At the r²SCAN+rVV10 level, Hf20.3Ti13O66.7 glass (remark: a learned potential made the glass) shows a minimum thermal conductivity κ_min at 300 K from the Cahill model of 1.0 W m⁻¹ K⁻¹, a high-temperature amorphous limit of thermal conductivity (Cahill–Pohl) of 1.1 W m⁻¹ K⁻¹, a longitudinal wave velocity of 5.23 km s⁻¹ and a shear wave speed of 2.73 km s⁻¹.
According to r²SCAN+rVV10, amorphous Sb37Te63 (remark: a learned potential made the glass; its conductivities tend to be high) has a minimum thermal conductivity κ_min at 300 K from the Cahill model of 0.24 W m⁻¹ K⁻¹, a high-temperature amorphous limit of thermal conductivity (Cahill–Pohl) of 0.24 W m⁻¹ K⁻¹, a longitudinal wave velocity of 2.25 km s⁻¹ and a shear wave speed of 1.19 km s⁻¹.